Computed values

| Crystal | Symmetry | System | Method | Remark | Defect formation energy [eV] |
|---|---|---|---|---|---|
| Ag2CuInS4 | I-4 | neutral Ag vacancy (site 2 of 2), 32-atom cell, from the pure elements | DFT (r2SCAN) | - | 1.6 |
| SrIr2GaSn | P4/nmm | neutral missing Ir atom (4-fold site), 30-atom cell, from the pure elements | BEEF-vdW | doubtful: it includes the strain energy of another functional's geometry | 0.5 |
| V4Mo3 | R-3m | neutral Mo vacancy (next to 8 V), 28-atom cell, V-rich | DFT-LDA | doubtful: it includes the strain energy of another functional's geometry | 3.7 |
| La3IrAu | Cmcm | neutral Ir-on-La antisite (4-fold site), 30-atom cell, from the pure elements | DFT (r2SCAN) | - | 2.6 |
| TiSnSSe3 | - | neutral Sn-on-Se antisite defect (site 4 of 6) in a sheet, 36-atom cell, from the pure elements | DFT (PBEsol) | - | 1.0 |
| BaPtPdIn2 | P4/nmm | neutral Ba self-interstitial, 30-atom cell, from the pure elements | DFT (r2SCAN) | - | 2.2 |
| Ru2CoNi3Al6 | P3m1 | neutral Al-on-Ru antisite defect (next to 8 Al, 3 Ni and 3 Ru), 48-atom cell, from the pure elements | OFR2 | doubtful: it includes the strain energy of another functional's geometry | 0.9 |
| Cr3NbTi2N6 | P3m1 | neutral N interstitial, 48-atom cell, from the pure elements | DFT (PBEsol) | - | 4.8 |